With DFT (PBEsol), we obtain for orthorhombic VZr2NbO8 (space group Cmm2) a magnetic moment per atom of 0.17 μB/atom.

Calculations on tetragonal Mn2Fe3Pt5 (space group P4/mmm) with WC (remark: not the ground state) yield a magnetic moment per atom of 1.78 μB/atom.